DFT results

[r²SCAN] Sr2MgIr4Ge3 [P-4m2]: bulk modulus = 129 GPa
[r²SCAN] Ca2NiPdZn [Imm2]: bulk modulus = 67 GPa
[r²SCAN] MgPd2 [Pnma]: bulk modulus = 128 GPa
[r²SCAN+rVV10] MnGeS4 [C2/m]: bulk modulus = 40 GPa
[r²SCAN] V6FeGa [Pm-3]: bulk modulus = 174 GPa
[r²SCAN] Sr2NiIrIn4 [Amm2]: bulk modulus = 56 GPa
[r²SCAN] Y4RuIr3 [I4/mmm]: bulk modulus = 135 GPa
[r²SCAN] Sc9InAl2 [P4/mmm]: bulk modulus = 66 GPa